DFT results

A neutral Ge atom on Ga's site in clean GaAs(111)B-2×2 (1.66 nm² cell) was studied in r2SCAN+rVV10 (remark: this method missed its lab check; a structure isn't fully relaxed; includes a rearrangement of the surface), where its E_seg(6→4), negative = favourable equals -0.08 eV.
A Sn substitutional on Hf in zircon-type HfSiO4 (charge -1, spin 1/2, about D2d symmetry, nucleus: Si with 4 O at 1.61 to 1.63 Å, 3.02 Å from the atom with the most spin, mean of 2 alike) was studied in r2SCAN on HSE06 geometries (remark: this charge is never the stable one), where its spin density integrated over the atom's Voronoi cell equals 0.003 electrons.
Ga(C2H5)3 + CF3 → Ga(CH3CH)(C2H5)2 + CHF3 (abstraction, gas phase) was studied in ωB97X-D3(BJ), where its entropy of activation at 298 K with respect to the free reactants (doublet channel, 1 bar standard state) equals -149.2 J/(mol K) and its zero-point energy correction to the activation enthalpy from separated reactants (doublet pathway) equals -11.3 kJ mol⁻¹.
the reaction NiCp(NO)(g) + 5/2 SiH2I2(g) → NiSi(s) + cyclo[CH(SiI3)CHCHCHCH](g) + 1/2 SiI2(g) + 1/2 I2(g) + NH3(g) + H2O(g) was studied in RPBE//rev-vdW-DF2 (remark: this method missed its lab check, putting depositions too far uphill), where its electronic energy of reaction equals -2.57 eV, its free energy of reaction, ΔG_r, at 200 °C and a partial pressure of 1 bar for each gas equals -2.42 eV, its free energy of reaction, ΔG_r, at 300 °C and a partial pressure of 1 bar for each gas equals -2.46 eV and its free energy of reaction, ΔG_r, at 400 °C and a partial pressure of 1 bar for each gas equals -2.51 eV.
A Co substitutional on Ga in Ga1 In1 O4 Zn1 (P2/m) (Ga and Zn ordered in rows, charge -1, spin 3/2, about Cs symmetry, nucleus: Co with 5 O at 2.00 to 2.26 Å, part of the defect and with the most spin) was studied in r2SCAN on HSE06 geometries, where its spin density integrated over the atom's Voronoi cell equals 2.671 electrons.
Within r2SCAN+rVV10 on r2SCAN geometries, an extra Ni atom in amorphous SiOₓ with x = 1.5 (charge -1, Fermi level at mid-gap, mean over cells' lowest sites) (remark: not checked against measurements; the glass is a bond-switching model) is found to have an insertion energy relative to bulk Ni of 2.40 eV and a solution energy referenced to the isolated Ni atom of -2.45 eV.
a Si dangling bond (backed by two Si and one Ge) with B in place of the Si near the interface of HfO2/SiO2 on Si0.75Ge0.25(001) strained to Si (0.5 Å into the Si0.75Ge0.25 from interface 1, the upper (001) face of Si0.75Ge0.25 against SiO2) was studied in TASK (remark: one site in one model; the same calculation in HSE06 missed its lab check), where its 0/-1 CTL relative to the Si0.75Ge0.25 VBM equals 0.57 eV.
Within LAK on r2SCAN geometries, a Zn atom (bonded to 4 O; 3.23 Å from the defect) at interstitial H (charge -1; as a hydroxyl; nearest metals Ga at 2.5 Å, In at 2.7 Å, Ga at 2.9 Å, In at 2.9 Å and Ga at 3.1 Å) in amorphous 2:3:1 indium-gallium-zinc oxide (remark: such values missed their lab check; a learned potential made the glass; metals trap two of the electrons, and in HSE06 such forms are almost never as stable as charge +1) is found to have a ⁶⁷Zn quadrupole coupling constant (C_Q) of 19.4 MHz.
A surface Zn atom (bonded to 4 O; 1.3 Å below the adsorbate-free surface's top heavy atom; one of 3 alike) beside intact adsorbed Si2H6 on hydroxylated wurtzite ZnO(0001), with 5.6 bridging OH per nm² (coverage 0.92 per nm²) was studied in r2SCAN ΔSCF on r2SCAN+rVV10 geometries (remark: its lab check passed, but had no case like this; the slab has an unscreened polarization field; at best metastable, as a reacted form is lower; a bond of the surface opens), where its final-state term of ΔE_B(Zn 2p3/2) relative to the substrate peak equals 0.23 eV.
The band of the symmetric Si-H stretch of SiH3 bonded to Ge (one mode per cell) at the reacting site after the step Si2H6(g) → SiH3* + SiH3* (at two bonded surface atoms (bare Si and bare Ge)) on Si(110) covered with hydrogen except at the reacting site (1.3 nm² cell) was studied in rev-vdW-DF2 (remark: the product may have lower forms), where its average length of the stretching bonds equals 1.497 angstrom.
Within DFT-HSE06, a La substitutional on Hf neighboring a F substitutional on O in ordered Hf0.5Zr0.5O2 (Pc) (polar orthorhombic phase, Hf and Zr in alternate (001) planes, charge -1, spin 1/2, on the O site with 1 Hf and 2 Zr at a mean 2.11 Å, about C1 symmetry, nucleus: O with 2 Zr at 2.14 to 2.15 Å and 2 Hf at 2.14 to 2.19 Å, 2.15 Å from the atom with the most spin) is found to have a ¹⁷O isotropic hyperfine coupling constant of -3.30 MHz, an A_dip(¹⁷O) (A∥ = A_iso + 2A_dip) of -7.10 MHz, a ¹⁷O quadrupolar coupling constant C_Q of -0.77 MHz, a η_Q of 0.70, a spin density integrated over the atom's Voronoi cell of 0.087 electrons and a p contribution to the site's PAW-sphere spin magnetisation of 0.021 electrons.
Within DFT-r2SCAN, Ga diffusing by the vacancy mechanism in C1 W2 (P-31m) (on W's site, paired with a vacancy of W) (remark: not checked against measurements) is found to have an impurity–vacancy binding energy (positive if attractive) of 0.82 eV.
Within r2SCAN+rVV10 with HSE06 band edges, a P substitutional on Al in ordered AlSb0.75As0.25 (P-43m) (an ordered alloy) (remark: spin-orbit coupling matters here, and is left out; a charge may not be stable) is found to have a double donor level (+/2+) above E_v of 0.28 eV and a double donor level (+/2+) below E_c of 1.15 eV.
Within ωB97M-V without VV10//ωB97X-D3(BJ), gaseous Cu(acac)(C2Me2) (name: (acetylacetonato)(2-butyne)copper) (remark: not checked against measurements) is found to have an orientationally averaged static electronic polarizability of 21.3 Å³.
An O vacancy neighboring a Sc substitutional on Mg in periclase (MgO) (charge 0, spin 1/2, about C2v symmetry, nucleus: Sc with 5 O at 2.13 to 2.25 Å, part of the defect and with the most spin) was studied in DD-PBE0 on HSE06 geometries (remark: not checked against measurements), where its ⁴⁵Sc quadrupolar coupling constant C_Q equals 6.20 MHz.
Within HSE06 on r2SCAN geometries, an O atom (bonded to 3 In and 1 Ga; 3.44 Å from the defect) at interstitial H (charge -1; as a hydroxyl; nearest metals In at 2.4 Å, In at 2.6 Å, In at 2.8 Å, In at 2.8 Å and In at 3.5 Å) in amorphous ternary oxide containing indium and gallium in a mole ratio of 3 to 1 (remark: such values missed their lab check; a learned potential made the glass; it may ionize in a larger cell; metals trap two of the electrons, and in HSE06 such forms are almost never as stable as charge +1; includes a lasting rearrangement of the glass) is found to have a ¹⁷O quadrupole coupling C_Q (eQV_zz/h) of 3.35 MHz.